DFT results

HSE06 on r2SCAN geometries predicts that a Ga atom (neighbours O at 1.84, 1.85, 1.86 and 1.93 Å; nearest metal Zn at 2.92 Å; 4.05 Å from the defect) at an O vacancy (charge +1; the missing O was bonded to 1 In and 2 Ga; nearest metals Ga at 1.5 Å, Ga at 1.7 Å, In at 2.4 Å, In at 3.4 Å and In at 3.7 Å) in a-InGaZnO₄ cooled at a rate of 270 × 10¹² K/s (remark: a learned potential made the glass; this form is never the stable one in HSE06) has a s-like net spin within the atom's PAW radius of 0.005 electrons, a p contribution to the atom's net spin in its projector augmented-wave (PAW) sphere of 0.006 electrons and a d spin density integrated over the atom's PAW sphere of 0.002 electrons.